{"formula": "amorphous InGaZnO4 of low density (5.53 g/cm³)", "case": "O atom (bonded to 2 In and 1 Zn; 3.08 Å from the defect) at an O vacancy holding one H (charge -1; as H on metal; the missing O was bonded to 2 In and 1 Ga; nearest metals In at 1.4 Å, In at 2.1 Å, Ga at 2.7 Å, Ga at 3.2 Å and Zn at 3.2 Å)", "xc": "r²SCAN", "remark": "not checked against measurements; a learned potential made the glass; it may ionize in a larger cell; metals trap two of the electrons, and in HSE06 such forms are almost never as stable as charge +1; without the cell's charged background, about 0.2 eV higher per unit of positive charge; with the core hole its sign may differ", "initial-state O 1s binding-energy shift (relative to its element's mean in the defect-free film) [eV]": -0.37, "initial-state O 1s binding-energy shift (relative to the same atom without the defect) [eV]": -0.37}